DFT results

## CuAuIn2S4 [Fmm2]
DFT-r2SCAN results
gold electric field gradient (Vzz): -45.2 ×10²¹ V/m²
electric field gradient asymmetry η at the gold nucleus: 0.39